crystal  system  theory  remark  deformation energy of the surface [eV]  deformation energy of the adsorbate [eV]  interaction energy of the deformed adsorbate and surface [eV]  nonlocal dispersion term of the adsorption energy [eV]  zero-point energy change on adsorption [eV]  highest harmonic wavenumber of the adsorbate [cm-1]
CH2F2 on low-cristobalite SiO2(101) with OSiMe3 and OH densities of 2.4 and 2.4 per nm², respectively  molecularly adsorbed at 0.61 per nm²  r2SCAN+rVV10  one of several forms of this termination  0.04  0.01  -0.51  -0.21  0.03  3144